compound & symmetry & case & theory & remark & Zn 2p binding energy shift with respect to the pristine bulk [eV] \\
\hline
InGaZnO$_4$ & P2/m & H-vacancy pair (H$_{i}$–Vac$_{O}$), Ga and Zn ordered in rows, charge +1, on the O site with 2 Ga at 1.88 to 2.15 Å and 2 Zn at 1.97 Å, atom: Zn with 4 O at 1.96 to 2.20 Å, 2.0 Å from the defect & HSE06 ΔSCF on r2SCAN geometries & such values missed their lab check, which had only other elements & 0.89 \\